According to r²SCAN+rVV10, Tl2NdSmS4 (space group P2/m) (remark: 4f levels left out) has an E_hull of 1 meV per atom, a ρ of 6.34 g cm⁻³ and an energy of formation including the spin-orbit interaction of -1.658 eV atom⁻¹. At the r²SCAN+U level, Ca₂MnCr₂O₈·2H₂O (space group P1̄) shows an E_hull of 77 meV per atom and a ρ of 3.29 g cm⁻³.